AM05 predicts that YScIn2N4 [R-3m] (-4.5% uniaxial deformation along [11-20], cell otherwise fixed) has a theoretical minimum vertical band gap of 1.734 eV.
r²SCAN predicts that copper cobalt sulfide [Fd-3m] (at 10 GPa) (remark: without LO-TO splitting) has an ω_max(Γ) of 457 cm-1.
GGA-PBEsol gives LiCu6Cd [P4/mmm] a mass density of 8.443 g/cm3, a cell parameter a of 3.685 Å and an average Cu-site bond length (12 nearest neighbors) of 2.592 Å.
GGA-PBE gives auricupride (AuCu3) (+1.6% equibiaxial strain in (001)) an electronic DOS in a window of about ±0.2 eV centered on the Fermi energy of 0.293 states/eV per atom, an elastic strain energy of 2.057 meV/atom and an avg. in-plane stress (+ = tension) of 1.687 GPa.